Simulation summary

RPBE//r²SCAN+rVV10 predicts that an inhibitor layer of pyrrole (bound by pyrrole → C4H4N* + ½ H2) on bare W(110) (1.48 nm² cell) (remark: r2SCAN+rVV10 missed its lab check on layers' densities and losses) has a reaction energy per added molecule (from 0 to 0.7 per nm²) of -0.54 eV, a reaction energy per added molecule (from 0.7 to 1.3 per nm²) of -0.51 eV, a reaction energy per added molecule (from 1.3 to 2 per nm²) of -0.24 eV, a reaction energy per added molecule (from 2 to 2.7 per nm²) of -0.03 eV, a reaction energy per added molecule (from 2.7 to 3.4 per nm²) of 0.94 eV and a reaction energy per added molecule (from 3.4 to 4 per nm²) of 0.84 eV.

rev-vdW-DF2 gives an ordered monolayer of the alkyne C14H26 (R-C≡CH → RCC* + ½ H2, R = dodecyl) on bare Cu(100) (remark: not checked against measurements; a small difference, which magnifies errors) a reaction energy per added molecule (on going from 3.94 to 4.51 per nm², negative if favourable) of -1.5 eV and a reaction energy per added molecule (on going from 4.51 to 5.26 per nm², negative if favourable) of -2.0 eV.

rev-vdW-DF2 gives an ordered monolayer of the phosphonic acid C8H19O3P (R-PO(OH)2 → RPO3H* + H*, R = octyl, H* on a surface anion) on clean (001) surface of monoclinic HfO2 (remark: not checked against measurements; a small difference, which magnifies errors; at one density or more, protons moved, so the layer isn't quite the equation's product; at one density or more, includes a rearrangement of the surface) a reaction energy per added molecule (on going from 2.53 to 3.79 per nm², negative if favourable) of -3.4 eV.